| Crystal | Space group | System | Method | Calculated band gap [eV] | observed |
|---|---|---|---|---|---|
| Ba3Pb5O8 | #107 | - | B3PW91 | 2.79 | - |
| La4GeSb | - | (001) thin film, ≈9-Å-thick layer with the outermost Sb substituted by As, indices in the ordered crystal's lattice basis | vdW-DF3-opt2 | 0.00 | - |
| Mg2FeGa3 | P63/mmc | (10-10) surface, 4.5 Å film | PBEsol+SOC | 0.00 | - |
| V5Mo7 | #12 | (100)-oriented surface, film thickness 12.9 Å | HSE06 | 0.00 | - |
| TaNb4Ge3 | I4/mcm | (101) surface, 9.1 Å film | HSE06 | 0.00 | - |
| SrZnOTe | #36 | - | r²SCAN | 2.41 | - |
| La2NiSn4 | #38 | (110)-oriented surface, film thickness 6.4 Å | HSE12s | 0.00 | - |
| PuRh3 | Pm-3m | (111) surface, 9.1 Å film | r²SCAN | 0.00 | bulk PuRh3 (AuCu3 type, Pm-3m): band gap = 0 eV (metallic, no gap) |